{"formula": "GGG (Ga5Gd3O12)", "case": "at 300 kelvin", "xc": "DFT-r2SCAN", "κ_lat (grain size 100 nm) [W/(m·K)]": 3.1, "isochoric heat capacity per unit volume [MJ/(m³ K)]": 2.70, "heat-capacity-weighted mean anharmonic linewidth relative to frequency (%)": 1.8, "3rd-order/2nd-order force ratio in percent for thermal displacements with classical statistics": 15}